When an ordered monolayer of the phosphonic acid C10H6F17O3P (R-PO(OH)2 → RPO3H* + H*, R = 1H,1H,2H,2H-perfluorodecyl, H* on a surface anion) on β-Ga$_{2}$O$_{3}$, clean (010) surface (1.46 molecules/nm², 1 per cell) is calculated with rev-vdW-DF2 (remark: this kind of calculation missed its lab check; such tilts were far too large; protons moved, so the layer isn't quite the equation's product), the tilt of the tails from the surface normal is 75 degrees.